{"compound": "MgAg2TiSe4", "space_group": "I-4", "method": "BEEF-vdW", "lowest optical phonon at the zone centre (negative if imaginary) [cm⁻¹]": 26.09}
{"compound": "Fe3CoNi8", "space_group": "Cmmm", "method": "r2SCAN+rVV10", "density of states within about 0.4 eV of the Fermi level [states/eV per atom]": 0.519, "spin polarisation near the Fermi level [%]": -47.48, "largest spin moment on one atom [μB]": 3.117}